Simulation summary

| crystal | system | functional | remark | ¹⁷O quadrupole coupling C_Q (eQV_zz/h) [MHz] |
|---|---|---|---|---|
| a-InGaZnO₄ model prepared by cooling at 270 K/ps | O atom (bonded to 1 In, 2 Ga and 1 Zn at 1.98 to 2.16 Å), non-defective cell, melt-quench realization 6 | LAK on r2SCAN geometries | such values missed their lab check; a learned potential made the glass; the sign means little, as η is near 1 | 3.55 |